compound; space group; system; functional; result
Ce4AuZnCu2; #47; on the lattice of Ce4AuCdCu2; PBE; "mean nearest-neighbour (NN) spacing 3.018 Å; Zn-site bond length averaged over the 12 nearest neighbours 3.245 Å"
PdTaNbS6; -; nanosheet, +3% biaxial strain in its plane; PBEsol; "mean nearest-neighbour (NN) spacing 2.410 Å; z_max − z_min of the atomic positions 3.542 Å; d_min(Nb–first shell) 2.481 Å; longest Nb–neighbour distance in the first coordination sphere 2.617 Å"
SnGeBi4Te8; -; nanosheet, +3.6% biaxial strain in its plane; r²SCAN; "mean nearest-neighbour (NN) spacing 3.083 Å; z_max − z_min of the atomic positions 10.77 Å; d_min(Ge–first shell) 3.070 Å; longest Ge–neighbour distance in the first coordination sphere 3.085 Å"
YLuAl2O6; I-42m; on the lattice of LaLuAl2O6; PBE; "mean nearest-neighbour (NN) spacing 1.995 Å; Y-site bond length averaged over the 12 nearest neighbours 2.670 Å"
HfW4NbC6; #156; on the lattice of HfTa4NbC6; PBEsol; "mean nearest-neighbour (NN) spacing 2.212 Å; W-site bond length averaged over the 6 nearest neighbours 2.213 Å"
FeNbSe4; #10; on the lattice of FeNbS4; rev-vdW-DF2; "mean nearest-neighbour (NN) spacing 2.417 Å; Se-site bond length averaged over the 3 nearest neighbours 2.465 Å"
Cr5B3; #140; -3.6% uniaxial strain along [001], other dimensions held; PBE; "mean nearest-neighbour (NN) spacing 2.069 Å; d_min(Cr–first shell) 2.125 Å; longest Cr–neighbour distance in the first coordination sphere 2.456 Å"
Cd3SeTe2; #44; +2.4% shear strain between [010] and [100]; PBEsol; "mean nearest-neighbour (NN) spacing 2.690 Å; d_min(Cd–first shell) 2.634 Å; longest Cd–neighbour distance in the first coordination sphere 2.803 Å"
Al2NP; P3m1; -2.25% biaxial strain in the (10-10) plane, other dimensions held; PBE; "mean nearest-neighbour (NN) spacing 2.008 Å; d_min(Al–first shell) 1.885 Å; longest Al–neighbour distance in the first coordination sphere 2.062 Å"
ordered W0.75Mo0.25S2; #187; +1.5% shear strain between [1-100] and [0001]; PBE+D3(BJ); "mean nearest-neighbour (NN) spacing 2.404 Å; d_min(W–first shell) 2.406 Å; longest W–neighbour distance in the first coordination sphere 2.408 Å"
SnGeSiS6; #9; -3% biaxial strain in the (001) plane, other dimensions held; r²SCAN; "mean nearest-neighbour (NN) spacing 2.185 Å; d_min(Sn–first shell) 2.392 Å; longest Sn–neighbour distance in the first coordination sphere 2.434 Å"
SrCaZr2O6; #123; on the lattice of SrCaTi2O6; PBE; "mean nearest-neighbour (NN) spacing 2.117 Å; Zr-site bond length averaged over the 6 nearest neighbours 1.957 Å"
ordered SnTe0.75Se0.25; -; nanosheet; PBE; "mean nearest-neighbour (NN) spacing 2.857 Å; z_max − z_min of the atomic positions 3.160 Å; a-axis length 8.993 Å; lattice parameter b 9.165 Å; average distance from the Sn site to the atoms in its nearest-neighbour shell 3.131 Å"
IrCu; P-6m2; on the lattice of NiCu; PBE; "mean nearest-neighbour (NN) spacing 2.509 Å; Ir-site bond length averaged over the 12 nearest neighbours 2.523 Å"
YInAl2O6; #155; on the lattice of LaYAl2O6; PBEsol; "mean nearest-neighbour (NN) spacing 1.974 Å; In-site bond length averaged over the 3 nearest neighbours 2.128 Å"
Ti3ReS8; P-6m2; on the lattice of Mo3ReS8; PBE+D3(BJ); "mean nearest-neighbour (NN) spacing 2.385 Å; Ti-site bond length averaged over the 6 nearest neighbours 2.387 Å"
TaV3O8; #65; on the lattice of TaNb3O8; PBE; "mean nearest-neighbour (NN) spacing 1.977 Å; V-site bond length averaged over the 6 nearest neighbours 2.043 Å"
α-SnO; P4/nmm; -3.6% biaxial strain in the (001) plane, other dimensions held; PBE+D3(BJ); "mean nearest-neighbour (NN) spacing 2.208 Å; d_min(O–first shell) 2.208 Å; longest O–neighbour distance in the first coordination sphere 2.208 Å"
WNbTe4; -; nanosheet, -1% biaxial strain in its plane; r²SCAN; "mean nearest-neighbour (NN) spacing 2.774 Å; z_max − z_min of the atomic positions 4.280 Å; d_min(Nb–first shell) 2.756 Å; longest Nb–neighbour distance in the first coordination sphere 2.926 Å"
Ti4Ni4GeSi3; #6; +4.5% shear strain between [010] and [001]; PBEsol; "mean nearest-neighbour (NN) spacing 2.362 Å; d_min(Ni–first shell) 2.247 Å; longest Ni–neighbour distance in the first coordination sphere 2.973 Å"
MgZn2O3; #146; +2.4% biaxial strain in the (0001) plane, other dimensions held; PBEsol; "mean nearest-neighbour (NN) spacing 2.005 Å; d_min(Mg–first shell) 2.001 Å; longest Mg–neighbour distance in the first coordination sphere 2.016 Å"
ordered Mg0.75Zn0.25O; #65; -3% biaxial strain in the (001) plane, other dimensions held; PBEsol; "mean nearest-neighbour (NN) spacing 2.044 Å; d_min(Mg–first shell) 2.027 Å; longest Mg–neighbour distance in the first coordination sphere 2.082 Å"
ZrNi4As2; P42/mnm; +2% biaxial strain in the (001) plane, other dimensions held; PBEsol; "mean nearest-neighbour (NN) spacing 2.429 Å; d_min(Zr–first shell) 2.854 Å; longest Zr–neighbour distance in the first coordination sphere 3.140 Å"
PbZn4S5; #119; on the lattice of CdZn4S5; PBE; "mean nearest-neighbour (NN) spacing 2.363 Å; Pb-site bond length averaged over the 4 nearest neighbours 2.770 Å"